DFT results

Crystal, Method, Remark, "E_ads (vs. isolated atom, negative = bound) [eV]"
a single Sb adatom on Al(110), RPBE, not checked against measurements, -3.222
"Mn/Cu(111) (single adatom, 1.5% biaxial tensile strain)", GGA-PBEsol, the same calculation in r2SCAN+rVV10 missed its lab check on metal adatoms, -2.892